crystal & symmetry & case & theory & formation energy of interstitial H⁺ at the valence-band top, from H2 gas [eV] \\
\hline
InGa2AlO6 & C2/c & interstitial H & r²SCAN, against HSE06's band edges & -2.36 \\
ordered Sn₀.₅Ge₀.₅O₂ & Cmmm, no. 65 & H interstitial & r²SCAN, against HSE06's band edges & -1.83 \\
Ta₂Cd₂O₇ & Fd3̄m, no. 227 & H interstitial & r²SCAN, against HSE06's band edges & -2.25 \\